Calculated properties

| Crystal | Symmetry | Case | Theory | Theoretical energy band gap [eV] |
|---|---|---|---|---|
| Pd-Au-Sn compound Pd₄AuSn | C2/m | (110) facet, 10.7 Å film | HSE | 0.00 |